DFT results

crystal & symmetry & functional & Fe 3d orbital occupancy per atom & DOS-weighted average of E − E_VBM over occupied Fe 3d states [eV] & Ta 5d orbital occupancy per atom & DOS-weighted average of E − E_VBM over occupied Ta 5d states [eV] & P 3p orbital occupancy per atom & DOS-weighted average of E − E_VBM over occupied P 3p states [eV] \\
\hline
FeTa3(PO4)6 & R3, #146 & r2SCAN+U & 5.5 & -5.36 & 2.3 & -4.77 & 1.0 & -5.24 \\